Simulation summary

With DFT (PBEsol), we obtain for DyNiIn2 (space group Cmcm, #63) a density of states within about 0.2 eV of the Fermi level of 2.222 states/eV per atom, a spin polarisation near the Fermi level of -76.24 % and a largest spin moment on one atom of 4.663 μB.
With DFT (r2SCAN), we obtain for the (100) surface plane of La2Zn2In (space group P4/mbm, #127) (slab thickness = 14.4 Å) a density of states within about 0.2 eV of the Fermi level of 0.807 states/eV per atom.
Calculations on PdNi5 (space group P-3m1) with r2SCAN+rVV10 yield a density of states within about 0.2 eV of the Fermi level of 1.241 states/eV per atom, a spin polarisation near the Fermi level of -75.29 % and a largest spin moment on one atom of 0.847 μB.
With DFT (r2SCAN), we obtain for the (001) surface of SrBiAs (space group Cmcm) (4.3 Å film) (remark: doubtful) a density of states within about 0.2 eV of the Fermi level of 0.951 states/eV per atom.